Calculated properties

HfSi2O6 in No. 21 was studied in PBE, where its longest Hf–neighbour distance in the first coordination sphere equals 1.941 angstrom.
Within PBE+D3(BJ), Hf3TiS8 in No. 10 (+0.75% biaxial strain in the (001) plane) is found to have a longest Hf–neighbour distance in the first coordination sphere of 2.537 angstrom and an ε_⊥ (normal to the (001) plane) of -0.292 %.
Within PBEsol, HfSnO4 in No. 14 (+1% uniaxial strain along [001]) is found to have a longest Hf–neighbour distance in the first coordination sphere of 2.082 angstrom and a mean strain normal to the load axis of -0.356 %.
Hf3TiB4 in No. 65 (at 9 GPa) was studied in PBEsol, where its longest Hf–neighbour distance in the first coordination sphere equals 2.398 angstrom and its volumetric change equals -4.444 %.
Within r2SCAN, HfNb3O8 in No. 47 is found to have a longest Hf–neighbour distance in the first coordination sphere of 2.067 angstrom.
Within r2SCAN, Hf2TiGeO8 in No. 3 (+0.75% uniaxial strain along [001]) is found to have a longest Hf–neighbour distance in the first coordination sphere of 2.112 angstrom and a mean strain normal to the load axis of -0.247 %.
Within PBE, HfTi3O8 in No. 8 (at 5 GPa) is found to have a longest Hf–neighbour distance in the first coordination sphere of 2.267 angstrom and a volumetric change of -2.862 %.
Within PBE+D3(BJ), Hf2SnPtS8 in No. 10 (-1.6% uniaxial strain along [100]) is found to have a longest Hf–neighbour distance in the first coordination sphere of 2.543 angstrom and a mean strain normal to the load axis of 0.373 %.
HfZrO4 in No. 7 (+1% uniaxial strain along [001]) was studied in PBE, where its longest Hf–neighbour distance in the first coordination sphere equals 2.302 angstrom and its mean strain normal to the load axis equals -0.202 %.
Hf3TiNb2N6 in No. 12 (+1.5% uniaxial strain along [001]) was studied in r2SCAN, where its longest Hf–neighbour distance in the first coordination sphere equals 2.244 angstrom and its mean strain normal to the load axis equals -0.399 %.
HfTiSe4 in No. 12 (-1.5% biaxial strain in the (001) plane) was studied in PBE+D3(BJ), where its longest Hf–neighbour distance in the first coordination sphere equals 2.641 angstrom and its ε_⊥ (normal to the (001) plane) equals 1.042 %.
HfZr2Ni3Al3 in Amm2 (+3% biaxial strain in the (001) plane) was studied in PBE, where its longest Hf–neighbour distance in the first coordination sphere equals 3.043 angstrom and its ε_⊥ (normal to the (001) plane) equals -2.711 %.
Within r2SCAN, HfCo5NiGe6 in Cmm2 (at 15 GPa) is found to have a longest Hf–neighbour distance in the first coordination sphere of 3.108 angstrom.
Hf3CN2 in P2/m (+2% biaxial strain in the (100) plane) was studied in r2SCAN, where its longest Hf–neighbour distance in the first coordination sphere equals 2.332 angstrom and its ε_⊥ (normal to the (100) plane) equals -1.069 %.
Within PBE, Hf2ZrCN2 in C2 (-1.2% biaxial strain in the (001) plane) is found to have a longest Hf–neighbour distance in the first coordination sphere of 2.309 angstrom and an ε_⊥ (normal to the (001) plane) of 0.804 %.
HfTi3N4 in C2/m (-1.2% biaxial strain in the (100) plane) was studied in PBEsol, where its longest Hf–neighbour distance in the first coordination sphere equals 2.235 angstrom and its ε_⊥ (normal to the (100) plane) equals 0.894 %.
Within PBE, baddeleyite-type HfO2 (-2% biaxial strain in the (001) plane) is found to have a longest Hf–neighbour distance in the first coordination sphere of 2.285 angstrom and an ε_⊥ (normal to the (001) plane) of 1.925 %.